When BaSr3Sb2O (space group #107) is calculated with r2SCAN and r2SCAN+rVV10, the n_o is 2.753 and the refractive index for light polarized along the c axis is 2.641.